Ba2SrAl2MoO9 (space group No. 164); DFT-r2SCAN; calculated Eg: 1.87 eV